crystal; space group; theory; result; experiment
tetragonal Be₄Te₃Se; No. 121; r²SCAN; "ρ 4.88 g/cc; energy relative to competing phases 22 meV per atom; cohesive energy Ec 3.63 eV/atom"; -
wurtzite CdS; P63mc; r2SCAN+rVV10; "ρ 4.79 g/cc; cohesive energy Ec 2.99 eV/atom"; density = 4.82 g/cm³ (300 K), cohesive energy = 128 kcal/mol, or 2.78 eV per atom
zincblende InAs; No. 216; r2SCAN+rVV10; "ρ 5.60 g/cc; energy relative to competing phases -273 meV per atom; cohesive energy Ec 3.21 eV/atom"; density = 5.7 g/cm³, cohesive energy = 145 kcal/mol, or 3.14 eV per atom (four-coordinate structure)
cubic Co₄Ga₃Ge; No. 229; r²SCAN; "ρ 9.17 g/cc; energy relative to competing phases 45 meV per atom; cohesive energy Ec 4.04 eV/atom; density of states at the Fermi energy 0.25 per eV per atom"; -
tetragonal CuScSe₂; No. 122; r2SCAN+rVV10; "ρ 4.63 g/cc; energy relative to competing phases 179 meV per atom; cohesive energy Ec 4.54 eV/atom"; CuScSe2 (trigonal, P-3): density = 5.39 g/cm³ (X-ray)
Cr23C6; Fm-3m; GGA-PBEsol; "ρ 7.42 g/cc; energy relative to competing phases -6 meV per atom; density of states at the Fermi energy 0.66 per eV per atom"; density = 6.99 g/cm³ (cubic, theoretical (fully dense))
hexagonal SrPd₄Si; No. 191; r²SCAN; "ρ 8.19 g/cc; energy relative to competing phases 32 meV per atom; cohesive energy Ec 4.49 eV/atom; density of states at the Fermi energy 0.38 per eV per atom"; -
orthorhombic Cs₃AuSn₄; No. 59; r²SCAN; "ρ 5.07 g/cc; energy relative to competing phases -44 meV per atom; cohesive energy Ec 2.74 eV/atom"; -
cubic Ba₆ZrS₈; No. 225; r2SCAN+rVV10; "ρ 3.97 g/cc; energy relative to competing phases 46 meV per atom; cohesive energy Ec 5.24 eV/atom"; -
orthorhombic GeS; No. 62; r2SCAN+rVV10; "ρ 4.12 g/cc; energy relative to competing phases 20 meV per atom; cohesive energy Ec 3.85 eV/atom"; density = 4.24 g/cm³ (orthorhombic), cohesive energy = 715 kJ/mol (heats of formation)
orthorhombic Ba₂Ta₂O₇; No. 63; r²SCAN; "ρ 7.64 g/cc; energy relative to competing phases 14 meV per atom; cohesive energy Ec 6.92 eV/atom"; -
monoclinic Fe₇Al₃; No. 12; r²SCAN; "ρ 6.36 g/cc; energy relative to competing phases 36 meV per atom; cohesive energy Ec 4.52 eV/atom; density of states at the Fermi energy 0.41 per eV per atom"; -